The reaction [C5H7O2]* + Mo(NtBu)2(NMe2)2 → NMe2* + [C5H7O2]Mo(NtBu)2(NMe2)* (Mo(NtBu)2(NMe2)2 = bis(tert-butylimido)bis(dimethylamido)molybdenum) at a full inhibitor layer of acetylacetone (enol) (bound by Hacac → C5H7O2* + ½ H2; 3.4 per nm²), less one molecule per cell, on bare (100) face of TiN (supercell area 1.78 nm², p_gas = 10 Pa) was studied in transition-state theory on rev-vdW-DF2//r²SCAN+rVV10 (remark: not checked against measurements; an unconfirmed saddle; with estimated vibrations), where its lg(k/s⁻¹) for the reaction starting from the adsorbed state, 250 °C equals -20.1.